Simulation summary

rev-vdW-DF2 run on O₂_ads → 2 O_ads on Rh(111) (CO precoverage = 6.0 nm⁻²), surface cell area 1.01 nm² (remark: this method missed its lab check on clean surfaces' barriers; any barrier to entering the layer is left out) finished: saddle-point energy with respect to the gaseous reactant = -1.30 eV
RPBE//rev-vdW-DF2 run on the reaction Si3H8* → SiH3SiH2SiH2* + H* on Ni/Si-terminated NiSi(111) finished: saddle-point energy with respect to the gaseous reactant = 0.38 eV
optB88-vdW//rev-vdW-DF2 run on bond-breaking step that turns adsorbed AlF₂I into adsorbed AlF₂ plus iodine adatom on Al/Ir-terminated IrAl(110) (remark: the same calculation in rev-vdW-DF2 missed its lab check; DFT didn't follow the whole path) finished: saddle-point energy with respect to the gaseous reactant = -2.58 eV
rev-vdW-DF2 run on reaction Mo(PhEt)2* → Mo(cyclo[C(CHCH3)CHCHCHCHCH])(PhEt)* + H* on Mo(110) precovered with 4.6 H per nm², 1.75 nm² cell, PhEt: ethylbenzene (remark: this method missed its lab check on clean surfaces' barriers; any barrier to entering the layer is left out) finished: saddle-point energy with respect to the gaseous reactant = -1.72 eV
r2SCAN+rVV10//rev-vdW-DF2 run on the reaction AlI3* → AlI2* + I* on Al/Co-terminated CoAl(110) (remark: the same calculation in rev-vdW-DF2 missed its lab check; it probably has a faster way to split; the slab's lower magnetic state isn't used) finished: saddle-point energy with respect to the gaseous reactant = -3.71 eV
r2SCAN+rVV10//rev-vdW-DF2 run on decomposition of adsorbed CO₂ to adsorbed CO and adsorbed O on silicon-terminated tetragonal MoSi₂(112) with 12.1 preadsorbed oxygen atoms per square nanometer, surface cell area 1.24 nm² (remark: the same calculation in rev-vdW-DF2 missed its lab check on clean surfaces' barriers; the layer has a lower arrangement that the search missed; the barrier may be too high, as the path starts above the reactants' lowest state; the surface itself rearranges; the layer rearranges into a higher form than its reference, and a lower one may exist; may include a further rebuilding of the surface) finished: saddle-point energy with respect to the gaseous reactant = 0.60 eV
RPBE//rev-vdW-DF2 run on reaction Si(CH3)3(N(C(CH3)(NCH3))(CH3))* → Si(CH3)2(N(C(CH3)(NCH3))(CH3))* + CH3* on Ir(111) finished: saddle-point energy with respect to the gaseous reactant = 1.69 eV
rev-vdW-DF2 run on reaction AlH(CH3)2* → Al(CH3)2* + H* on Al-terminated θ-CuAl2(001) precovered with 2.2 acac per nm², 1.83 nm² cell, acac: acetylacetonate (remark: this method missed its lab check on clean surfaces' barriers; the layer has a lower arrangement that the search missed; the surface itself rearranges; counts from the reactant's rearranged layer) finished: saddle-point energy with respect to the gaseous reactant = -0.91 eV
RPBE//rev-vdW-DF2 run on H atom transfer from adsorbed Si₃H₈ to the Si-terminated NiSi₂(111) surface, leaving SiH₃SiH₂SiH₂* finished: saddle-point energy with respect to the gaseous reactant = 1.16 eV
optB88-vdW//rev-vdW-DF2 run on Br atom transfer from adsorbed SiBr₃CH₃ to the Si-terminated Mo₃Si(110) surface, leaving SiBr₂CH₃* (remark: the same calculation in rev-vdW-DF2 missed its lab check; DFT didn't follow the whole path) finished: saddle-point energy with respect to the gaseous reactant = -0.52 eV
RPBE//rev-vdW-DF2 run on reaction Ti(N(CH3)2)3(Cp)* → Ti(CH3NCH2)(N(CH3)2)2(Cp)* + H* on Si-terminated TiSi(210) (axes b < c < a) finished: saddle-point energy with respect to the gaseous reactant = 1.72 eV
RPBE//rev-vdW-DF2 run on scission of Si₂Cl₆* into SiCl₂SiCl₃* and Cl* on the (100) face of the δ phase of Ni₂Si terminated by Ni (axes b < a < c) (remark: the saddle is mainly another motion than the bond's breaking) finished: saddle-point energy with respect to the gaseous reactant = 0.71 eV
rev-vdW-DF2 run on the reaction CO2* → CO* + O* on Ru(0001) precovered with 9.8 CO per nm², 1.02 nm² cell (remark: this method missed its lab check on clean surfaces' barriers; the barrier may be too high, as the path starts above the reactants' lowest state; any barrier to entering the layer is left out) finished: saddle-point energy with respect to the gaseous reactant = 0.24 eV
optB88-vdW//rev-vdW-DF2 run on scission of SiI₄* into SiI₃* and I* on Si-terminated MnP-type RhSi(011) (cell axes ordered b < a < c) (remark: the same calculation in rev-vdW-DF2 missed its lab check; it probably has a faster way to split; a reactant or product has no intact minimum) finished: saddle-point energy with respect to the gaseous reactant = -1.20 eV
RPBE//rev-vdW-DF2 run on the reaction SiI3CH2CHCH2* → SiI2CH2CHCH2* + I* on Si-terminated IrSi(011) (axes b < a < c) finished: saddle-point energy with respect to the gaseous reactant = 0.70 eV
r2SCAN+rVV10//rev-vdW-DF2 run on splitting of surface-bound RhF₆ into surface-bound RhF₅ and F on the Al/Rh-terminated (110) face of RhAl already carrying 11.9 adsorbed hydrogen atoms per square nanometer, surface cell area 1.01 nm² (remark: the same calculation in rev-vdW-DF2 missed its lab check on clean surfaces' barriers; only an estimate, as no saddle converged; a reactant or product has no intact minimum) finished: saddle-point energy with respect to the gaseous reactant = -7.46 eV
RPBE//rev-vdW-DF2 run on SiHCl₃(a) → SiHCl₂(a) + Cl(a) on the Ni(111) facet (remark: it probably has a faster way to split; the saddle is mainly another motion than the bond's breaking) finished: saddle-point energy with respect to the gaseous reactant = 1.14 eV
optB88-vdW//rev-vdW-DF2 run on SiHI₃(ads) → SiI₃(ads) + H(ads) on Si-terminated tetragonal WSi₂(112) (remark: the same calculation in rev-vdW-DF2 missed its lab check; further bonds break past the saddle) finished: saddle-point energy with respect to the gaseous reactant = -0.58 eV
RPBE//rev-vdW-DF2 run on F atom transfer from adsorbed SiF₃I to the Si-terminated CoSi₂(111) surface, leaving SiF₂I* (remark: a lower path, on which other bonds change too, may exist) finished: saddle-point energy with respect to the gaseous reactant = 1.50 eV
optB88-vdW//rev-vdW-DF2 run on the reaction SiCl3OC(CH3)(CHC(CH3)(O))* → acac* + SiCl3* on Ru/Si-terminated CsCl-type RuSi(110), acac: acetylacetonate (remark: the same calculation in rev-vdW-DF2 missed its lab check; DFT didn't follow the whole path) finished: saddle-point energy with respect to the gaseous reactant = -0.54 eV
r2SCAN+rVV10//rev-vdW-DF2 run on bond-breaking step that turns adsorbed SiClI₃ into adsorbed SiI₃ plus chlorine adatom on Co/Si-terminated CoSi(100) (remark: the same calculation in rev-vdW-DF2 missed its lab check; the slab's lower magnetic state isn't used) finished: saddle-point energy with respect to the gaseous reactant = -1.84 eV
RPBE//rev-vdW-DF2 run on reaction Al(Me-amd)(CH3)2* → Al(CH3)2* + Me-amd* on Cu(111), Me-amd: N,N'-dimethylacetamidinate finished: saddle-point energy with respect to the gaseous reactant = 1.37 eV
rev-vdW-DF2 run on HCHO* decomposition to CH₂* + O* on the Si termination of C49-TiSi₂(021) in the a < c < b cell setting (remark: this method missed its lab check) finished: saddle-point energy with respect to the gaseous reactant = -1.35 eV
rev-vdW-DF2 run on reaction Ni(iPr-amd)2* → Ni(CH3CH(CH2)NC(CH3)NCH(CH3)CH3)(iPr-amd)* + H* on Al/Ni-terminated NiAl(110) precovered with 8.5 H per nm², 1.64 nm² cell, iPr-amd: N,N'-diisopropylacetamidinate (remark: this method missed its lab check on clean surfaces' barriers; any barrier to entering the layer is left out) finished: saddle-point energy with respect to the gaseous reactant = 0.20 eV